DFT results

CoSr2PO6 in No. 225 / DFT (LDA) / DOS near EF (about ±0.2 eV) 0.382 states/eV per atom / spin polarisation near the Fermi level -98.25 % / largest atomic spin magnetic moment 2.784 Bohr magnetons
KB6 in No. 221 / r2SCAN+D3(BJ) / DOS near EF (about ±0.2 eV) 0.203 states/eV per atom
Ni8FeCo in Cmmm, on the lattice of Rh8FeCo / DFT-PBEsol / DOS near EF (about ±0.2 eV) 1.604 states/eV per atom / spin polarisation near the Fermi level -78.67 % / largest atomic spin magnetic moment 2.952 Bohr magnetons
quaternary Heusler CrFeCoGe in F-43m, -1.6% biaxial strain in the (001) plane / DFT (LDA) / DOS near EF (about ±0.2 eV) 0.802 states/eV per atom / Fermi-surface average of vF 1.287 10⁵ m/s / spin polarisation near the Fermi level 92.25 % / largest atomic spin magnetic moment 1.573 Bohr magnetons / magnetocrystalline anisotropy energy (positive for an easy axis) 0.033 meV per atom / magneto-crystalline anisotropy energy (MAE) per volume (positive values favour an easy axis) 0.486 MJ/m³
GaAl4N4As in No. 119 / DFT-r2SCAN (remark: doubtful) / DOS near EF (about ±0.2 eV) 0.100 states/eV per atom
Sc4Ag2HgAl in R-3m, on the lattice of Sc4Ag2ZnAl / WC / DOS near EF (about ±0.2 eV) 0.893 states/eV per atom
Sn3Si5 in No. 25, using the Ge3Si5 cell parameters / r2SCAN+rVV10 / DOS near EF (about ±0.2 eV) 0.064 states/eV per atom
W2RuPd2Si4 in P3m1, on the lattice of W2RuNi2Si4 / r2SCAN+rVV10 / DOS near EF (about ±0.2 eV) 0.396 states/eV per atom
NiRu3W2 in No. 8 / DFT-HSE06 / DOS near EF (about ±0.2 eV) 0.725 states/eV per atom
RhFeTiGe in No. 216, using the MnFeRhGe cell parameters / WC / DOS near EF (about ±0.2 eV) 0.549 states/eV per atom / Fermi-surface average of vF 2.055 10⁵ m/s / spin polarisation near the Fermi level 96.23 % / largest atomic spin magnetic moment 0.910 Bohr magnetons
Ga3AlN2As2 in P3m1 / r2SCAN+SOC / DOS near EF (about ±0.2 eV) 0.065 states/eV per atom
Cd2Ti6P in No. 189, using the Ti6Ga2P cell parameters / DFT-PBEsol / DOS near EF (about ±0.2 eV) 1.492 states/eV per atom
PtInGa in P4/nmm / DFT-r2SCAN / DOS near EF (about ±0.2 eV) 0.383 states/eV per atom
Y5PAs4 in No. 71, under biaxial strain of +1.6% in the (001) plane / DFT-r2SCAN / DOS near EF (about ±0.2 eV) 0.072 states/eV per atom / strain-induced change in total energy 6.568 meV per atom / average in-plane stress (σxx + σyy)/2 (tensile > 0) 2.682 GPa
IrSr2 in No. 225 / DFT-HSE06 / DOS near EF (about ±0.2 eV) 0.819 states/eV per atom / Fermi-surface average of vF 3.989 10⁵ m/s
GaNi2Cr in No. 123 / HISS / DOS near EF (about ±0.2 eV) 0.311 states/eV per atom / spin polarisation near the Fermi level 13.71 % / largest atomic spin magnetic moment 3.627 Bohr magnetons